Simulation summary

Within LAK on r²SCAN geometries, an H atom (neighbours Zn at 1.72 Å (which has 4 O), In at 1.89 Å (4 O); nearest O at 2.49 and 2.52 Å) at interstitial H (charge 0; as H on metal; nearest metals Zn at 1.7 Å, In at 1.9 Å, In at 3.4 Å, In at 3.5 Å and Zn at 3.6 Å) in amorphous In-Ga-Zn-O (In:Ga:Zn = 3:1:1) (remark: a learned potential made the glass; the structure isn't a minimum in HSE06; this form is never the stable one in HSE06) is found to have an isotropic ¹H HFCC of 360 MHz, a smallest-magnitude principal value of the ¹H hyperfine tensor of 357 MHz, a ¹H hyperfine interaction along the principal axis of second-strongest coupling of 359 MHz and a principal ¹H hyperfine coupling constant of greatest magnitude of 364 MHz. An H that isn't a hydroxyl's at interstitial H (charge 0; with a neutral H atom or a hole on O) in amorphous In-Ga-Zn-O (In:Ga:Zn = 1:1:4) was studied in HSE06 on r²SCAN geometries (remark: a learned potential made the glass; such forms are almost never the stable ones; most sites ionize in HSE06), where its average isotropic ¹H HFCC for 8 sites equals 792 MHz, its minimum isotropic ¹H hyperfine coupling constant over 8 sites equals 597 MHz, its maximum isotropic hfc constant for ¹H (8 sites) equals 1050 MHz and its 1σ(A_iso) for ¹H over 8 sites equals 160 MHz. An H atom (neighbours Zn at 1.79 Å (which has 4 O), Zn at 1.90 Å (3 O), Zn at 2.21 Å (4 O); nearest O at 2.42 and 2.47 Å) with the most spin in its sphere at interstitial H (charge 0; as H on metal; nearest metals Zn at 1.8 Å, Zn at 1.9 Å, Zn at 2.2 Å, Zn at 2.6 Å and Zn at 2.8 Å) in amorphous Ga-Zn oxide (Ga:Zn = 1:1) was studied in HSE06 on r²SCAN geometries (remark: a learned potential made the glass; the structure isn't a minimum in HSE06; this form is never the stable one in HSE06), where its isotropic ¹H HFCC equals 858 MHz, its smallest-magnitude principal value of the ¹H hyperfine tensor equals 855 MHz, its ¹H hyperfine interaction along the principal axis of second-strongest coupling equals 857 MHz and its principal ¹H hyperfine coupling constant of greatest magnitude equals 861 MHz. Within LAK on r²SCAN geometries, an H atom (neighbours Zn at 1.70 Å (which has 4 O), In at 1.82 Å (4 O); nearest O at 2.44 and 2.82 Å) at an O vacancy holding one H (charge 0; as H on metal; the missing O was bonded to 2 In, 1 Ga and 1 Zn; nearest metals In at 1.6 Å, Ga at 2.3 Å, Zn at 2.3 Å, In at 2.4 Å and Ga at 3.4 Å) in amorphous InGaZnO4 generated with a cooling rate of 3 K/ps (remark: not checked against measurements; a learned potential made the glass; it may ionize in a larger cell; this form is never the stable one in HSE06) is found to have an isotropic ¹H HFCC of 106 MHz, a smallest-magnitude principal value of the ¹H hyperfine tensor of 101 MHz, a ¹H hyperfine interaction along the principal axis of second-strongest coupling of 102 MHz and a principal ¹H hyperfine coupling constant of greatest magnitude of 115 MHz. An H atom (neighbours Ga at 1.79 Å (which has 3 O), Ga at 2.16 Å (4 O); nearest O at 2.32 and 2.51 Å; H at 0.910 Å) at an O vacancy holding two H (charge +1; as H2; the missing O was bonded to 4 Ga; nearest metals Ga at 1.9 Å, Ga at 2.2 Å, Ga at 2.3 Å, Ga at 2.3 Å and Ga at 3.3 Å) in a-InGaO (In:Ga = 1:2) was studied in LAK on r²SCAN geometries (remark: not checked against measurements; a learned potential made the glass; this form is never the stable one in HSE06), where its isotropic ¹H HFCC equals 113 MHz, its smallest-magnitude principal value of the ¹H hyperfine tensor equals 89.0 MHz, its ¹H hyperfine interaction along the principal axis of second-strongest coupling equals 92.0 MHz and its principal ¹H hyperfine coupling constant of greatest magnitude equals 159 MHz. Within r2SCAN meta-GGA, an H atom (neighbours Ga at 1.61 Å (which has 4 O), Ga at 1.75 Å (4 O); nearest O at 2.38 and 2.44 Å) at an O vacancy holding one H (charge 0; as H on metal; the missing O was bonded to 3 Ga; nearest metals Ga at 1.6 Å, Ga at 1.9 Å, Ga at 2.3 Å, Ga at 3.4 Å and Ga at 3.6 Å) in amorphous In-Ga oxide (In:Ga = 1:5) (remark: not checked against measurements; a learned potential made the glass; this form is never the stable one in HSE06) is found to have an isotropic ¹H HFCC of 12.4 MHz, a smallest-magnitude principal value of the ¹H hyperfine tensor of 10.9 MHz, a ¹H hyperfine interaction along the principal axis of second-strongest coupling of 11.6 MHz and a principal ¹H hyperfine coupling constant of greatest magnitude of 14.8 MHz. An H atom (neighbours Ga at 1.55 Å (which has 3 O), Zn at 1.98 Å (4 O); nearest O at 2.41 and 2.62 Å) at an O vacancy holding one H (charge 0; as H on metal; the missing O was bonded to 2 In, 1 Ga and 1 Zn; nearest metals In at 1.7 Å, In at 1.8 Å, Ga at 2.5 Å, Zn at 2.6 Å and Zn at 3.2 Å) in amorphous In-Ga-Zn oxide (In:Ga:Zn = 2:1:3) was studied in LAK on r²SCAN geometries (remark: not checked against measurements; a learned potential made the glass; this form is never the stable one in HSE06), where its isotropic ¹H HFCC equals 35 MHz, its smallest-magnitude principal value of the ¹H hyperfine tensor equals 32.7 MHz, its ¹H hyperfine interaction along the principal axis of second-strongest coupling equals 33.3 MHz and its principal ¹H hyperfine coupling constant of greatest magnitude equals 39.1 MHz. An H atom (neighbours In at 2.03 Å (which has 5 O); nearest O at 2.65 and 2.72 Å; H at 0.930 Å) at an O vacancy holding two H (charge +1; as H2; the missing O was bonded to 2 In, 1 Ga and 1 Zn; nearest metals Zn at 2.3 Å, In at 2.3 Å, In at 2.5 Å, Ga at 2.5 Å and In at 3.3 Å) in amorphous In-Ga-Zn-O (In:Ga:Zn = 1:2:1) was studied in HSE06 on r²SCAN geometries (remark: not checked against measurements; a learned potential made the glass; this form is never the stable one in HSE06), where its isotropic ¹H HFCC equals 238 MHz, its smallest-magnitude principal value of the ¹H hyperfine tensor equals 224 MHz, its ¹H hyperfine interaction along the principal axis of second-strongest coupling equals 228 MHz and its principal ¹H hyperfine coupling constant of greatest magnitude equals 260 MHz. Within HSE06 on r²SCAN geometries, an H atom (neighbours Zn at 1.77 Å (which has 4 O), Zn at 1.81 Å (5 O), Zn at 1.94 Å (4 O); nearest O at 2.25 and 2.30 Å) with the most spin in its sphere at interstitial H (charge 0; as H on metal; nearest metals Zn at 1.8 Å, Zn at 1.8 Å, Zn at 1.9 Å, Zn at 2.8 Å and In at 3.2 Å) in a-InZnO (In:Zn = 1:2) (remark: a learned potential made the glass; this form is never the stable one in HSE06) is found to have an isotropic ¹H HFCC of 848 MHz, a smallest-magnitude principal value of the ¹H hyperfine tensor of 846 MHz, a ¹H hyperfine interaction along the principal axis of second-strongest coupling of 848 MHz and a principal ¹H hyperfine coupling constant of greatest magnitude of 850 MHz. Within r2SCAN meta-GGA, an H atom (neighbours Zn at 1.72 Å (which has 4 O), In at 1.85 Å (4 O); nearest O at 2.42 and 2.56 Å) at interstitial H (charge 0; as H on metal; nearest metals Zn at 1.7 Å, In at 1.8 Å, Zn at 2.7 Å, Ga at 3.3 Å and In at 3.4 Å) in amorphous In-Ga-Zn-O (In:Ga:Zn = 1:1:2) (remark: a learned potential made the glass; the structure isn't a minimum in HSE06; this form is never the stable one in HSE06) is found to have an isotropic ¹H HFCC of 248 MHz, a smallest-magnitude principal value of the ¹H hyperfine tensor of 245 MHz, a ¹H hyperfine interaction along the principal axis of second-strongest coupling of 247 MHz and a principal ¹H hyperfine coupling constant of greatest magnitude of 250 MHz. An H atom (neighbours In at 1.84 Å (which has 4 O), In at 2.25 Å (3 O); nearest O at 2.70 and 2.95 Å) at an O vacancy holding one H (charge 0; as H on metal; the missing O was bonded to 3 In; nearest metals In at 2.0 Å, In at 2.2 Å, In at 2.4 Å, Zn at 3.4 Å and Zn at 3.5 Å) in amorphous In-Ga-Zn-O (In:Ga:Zn = 3:1:2) was studied in LAK on r²SCAN geometries (remark: not checked against measurements; a learned potential made the glass; it may ionize in a larger cell; this form is never the stable one in HSE06), where its isotropic ¹H HFCC equals 51.6 MHz, its smallest-magnitude principal value of the ¹H hyperfine tensor equals 44.1 MHz, its ¹H hyperfine interaction along the principal axis of second-strongest coupling equals 44.9 MHz and its principal ¹H hyperfine coupling constant of greatest magnitude equals 65.6 MHz. Within r2SCAN meta-GGA, an H atom (neighbours Zn at 1.62 Å (which has 3 O), In at 2.17 Å (4 O); nearest O at 2.25 and 2.39 Å) at interstitial H (charge 0; as H on metal; nearest metals Zn at 1.6 Å, In at 2.2 Å, Ga at 2.5 Å, Ga at 3.1 Å and Ga at 3.2 Å) in amorphous In-Ga-Zn-O (In:Ga:Zn = 1:3:2) (remark: a learned potential made the glass; the structure isn't a minimum in HSE06; this form is never the stable one in HSE06) is found to have an isotropic ¹H HFCC of 255 MHz, a smallest-magnitude principal value of the ¹H hyperfine tensor of 254 MHz, a ¹H hyperfine interaction along the principal axis of second-strongest coupling of 255 MHz and a principal ¹H hyperfine coupling constant of greatest magnitude of 256 MHz. An H atom (neighbours Zn at 1.68 Å (which has 4 O), Zn at 1.99 Å (4 O); nearest O at 2.35 and 2.55 Å) at interstitial H (charge 0; as H on metal; nearest metals Zn at 1.7 Å, Zn at 2.0 Å, Zn at 2.5 Å, In at 2.6 Å and Zn at 3.0 Å) in amorphous In-Ga-Zn oxide (In:Ga:Zn = 5:1:6) was studied in HSE06 on r²SCAN geometries (remark: a learned potential made the glass; the structure isn't a minimum in HSE06; this form is never the stable one in HSE06), where its isotropic ¹H HFCC equals 744 MHz, its smallest-magnitude principal value of the ¹H hyperfine tensor equals 742 MHz, its ¹H hyperfine interaction along the principal axis of second-strongest coupling equals 744 MHz and its principal ¹H hyperfine coupling constant of greatest magnitude equals 746 MHz. An H atom (neighbours Ga at 1.59 Å (which has 3 O), Ga at 1.98 Å (3 O); nearest O at 2.44 and 2.67 Å) at an O vacancy holding one H (charge 0; as H on metal; the missing O was bonded to 3 Ga and 1 Zn; nearest metals Ga at 1.6 Å, Ga at 1.9 Å, Ga at 2.3 Å, Zn at 2.7 Å and Ga at 3.4 Å) in amorphous Ga-Zn oxide (Ga:Zn = 5:1) was studied in LAK on r²SCAN geometries (remark: not checked against measurements; a learned potential made the glass; this form is never the stable one in HSE06), where its isotropic ¹H HFCC equals 65.6 MHz, its smallest-magnitude principal value of the ¹H hyperfine tensor equals 56.2 MHz, its ¹H hyperfine interaction along the principal axis of second-strongest coupling equals 57.7 MHz and its principal ¹H hyperfine coupling constant of greatest magnitude equals 83.1 MHz. Within HSE06 on r²SCAN geometries, an H atom (neighbours Zn at 1.78 Å (which has 4 O), Zn at 1.81 Å (3 O), Zn at 1.98 Å (4 O); nearest O at 2.46 and 2.54 Å) at interstitial H (charge 0; as H on metal; nearest metals Zn at 1.8 Å, Zn at 1.8 Å, Zn at 2.0 Å, Zn at 2.6 Å and Ga at 2.8 Å) in a-GaZnO (Ga:Zn = 1:2) (remark: a learned potential made the glass; the structure isn't a minimum in HSE06; this form is never the stable one in HSE06) is found to have an isotropic ¹H HFCC of 709 MHz, a smallest-magnitude principal value of the ¹H hyperfine tensor of 707 MHz, a ¹H hyperfine interaction along the principal axis of second-strongest coupling of 708 MHz and a principal ¹H hyperfine coupling constant of greatest magnitude of 711 MHz. Within HSE06 on r²SCAN geometries, an H atom (neighbours Ga at 1.60 Å (which has 3 O), Ga at 2.00 Å (3 O); nearest O at 2.62 and 2.83 Å) at an O vacancy holding one H (charge 0; as H on metal; the missing O was bonded to 3 Ga; nearest metals Ga at 1.6 Å, Ga at 2.1 Å, Ga at 2.1 Å, Zn at 3.4 Å and Ga at 3.5 Å) in a-GaZnO (Ga:Zn = 2:1) (remark: not checked against measurements; a learned potential made the glass; this form is never the stable one in HSE06) is found to have an isotropic ¹H HFCC of 67.9 MHz, a smallest-magnitude principal value of the ¹H hyperfine tensor of 56.9 MHz, a ¹H hyperfine interaction along the principal axis of second-strongest coupling of 58.9 MHz and a principal ¹H hyperfine coupling constant of greatest magnitude of 88.0 MHz. Within HSE06 on r²SCAN geometries, an H atom (neighbours Ga at 1.66 Å (which has 3 O), Zn at 1.68 Å (3 O); nearest O at 2.79 and 2.80 Å) at an O vacancy holding one H (charge 0; as H on metal; the missing O was bonded to 1 In, 1 Ga and 1 Zn; nearest metals Ga at 1.8 Å, Zn at 1.9 Å, In at 2.7 Å, Zn at 3.0 Å and Zn at 3.3 Å) in amorphous In-Ga-Zn-O (In:Ga:Zn = 2:1:2) (remark: not checked against measurements; a learned potential made the glass; it may ionize in a larger cell; this form is never the stable one in HSE06) is found to have an isotropic ¹H HFCC of 21 MHz, a smallest-magnitude principal value of the ¹H hyperfine tensor of 17.1 MHz, a ¹H hyperfine interaction along the principal axis of second-strongest coupling of 17.5 MHz and a principal ¹H hyperfine coupling constant of greatest magnitude of 28.3 MHz. Within HSE06 on r²SCAN geometries, an H atom (neighbours In at 1.86 Å (which has 4 O), In at 1.92 Å (5 O); nearest O at 2.62 and 2.68 Å; H at 2.18 Å) at an O vacancy holding two H (charge +1; as two H on metals; the missing O was bonded to 2 In and 2 Zn; nearest metals Zn at 2.1 Å, In at 2.3 Å, In at 2.5 Å, In at 3.0 Å and Zn at 3.3 Å) in amorphous In-Zn oxide (In:Zn = 2:1) (remark: a learned potential made the glass; the structure isn't a minimum in HSE06; this form is never the stable one in HSE06) is found to have an isotropic ¹H HFCC of 292 MHz, a smallest-magnitude principal value of the ¹H hyperfine tensor of 291 MHz, a ¹H hyperfine interaction along the principal axis of second-strongest coupling of 292 MHz and a principal ¹H hyperfine coupling constant of greatest magnitude of 293 MHz.